Simulation summary

Q: What does HSE06 hybrid DFT give for Nb$_3$MoRu$_2$ (space group #123)?
A: The bulk modulus K is 251 GPa.

Q: What does SevenNet-0 (machine-learned potential) give for Ag$_3$VS$_2$Se$_2$ (space group #35)?
A: The bulk modulus K is 17 GPa.

Q: What does MACE-MPA-0 (machine-learned potential) give for Co$_2$Fe$_3$ (space group #12)?
A: The bulk modulus K is 208 GPa.

Task: estimate the GGA-PBEsol result for MgScCu (space group #189).
Answer: bulk modulus K 73 GPa

Task: estimate the PET-OMat-S (machine-learned potential) result for LaAuCu$_4$ (space group #216).
Answer: bulk modulus K 97 GPa

Q: What does GGA-PBEsol give for VFeCoSn (space group #216)?
A: The bulk modulus K is 205 GPa.

Task: estimate the MACE-MPA-0 (machine-learned potential) result for SrMgO$_4$ (space group #5).
Answer: bulk modulus K 92 GPa

Task: estimate the SevenNet-0 (machine-learned potential) result for V$_2$NbSb (space group #40).
Answer: bulk modulus K 137 GPa

Q: What does PET-OMAD-S (machine-learned potential) give for TiIr2Zn (space group P4/mmm)?
A: The bulk modulus K is 229 GPa.

Task: estimate the GGA-PBEsol result for In3Ir2Ag (space group P4/mmm).
Answer: bulk modulus K 137 GPa

Task: estimate the r2SCAN meta-GGA result for Ti$_6$Ru$_2$Zn$_3$Cd (space group #107).
Answer: bulk modulus K 145 GPa

Q: What does GGA-PBEsol give for LaRhAl4Si2 (space group P4/mmm)?
A: The bulk modulus K is 107 GPa.

Task: estimate the GGA-PBEsol result for Mg4ZnO5 (space group R-3m).
Answer: bulk modulus K 163 GPa

Q: What does PET-OMat-S (machine-learned potential) give for Cu$_2$C (space group #225)?
A: The bulk modulus K is 180 GPa.

Q: What does HSEsol give for ZrNbAl (space group #194)?
A: The bulk modulus K is 145 GPa.

Q: What does PET-OMat-S (machine-learned potential) give for GaAl$_3$N$_2$P$_2$ (space group #156)?
A: The bulk modulus K is 104 GPa.

Task: estimate the PET-MAD-S 1.6 (machine-learned potential) result for SnHgS$_2$ (space group #164).
Answer: bulk modulus K 20 GPa

Q: What does GGA-PBEsol give for Sr2LaTaO6 (space group C2/m)?
A: The bulk modulus K is 134 GPa.

Task: estimate the PET-OMat-S (machine-learned potential) result for La2PdTe (space group R-3m).
Answer: bulk modulus K 49 GPa

Task: estimate the Stillinger-Weber (force field) result for ordered ZnS$_{0.75}$Te$_{0.25}$ (space group #8).
Answer: bulk modulus K 86 GPa

Task: estimate the GGA-PBEsol result for Ba2PdSe (space group R-3m).
Answer: bulk modulus K 36 GPa

Q: What does PET-MAD-S 1.6 (machine-learned potential) give for IrRhIn$_2$ (space group #225)?
A: The bulk modulus K is 156 GPa.

Q: What does MACE-MPA-0 (machine-learned potential) give for TiNiZnIn (space group #216)?
A: The bulk modulus K is 120 GPa.

Task: estimate the MACE-MPA-0 (machine-learned potential) result for LaHf2Al4 (space group I4/mmm).
Answer: bulk modulus K 84 GPa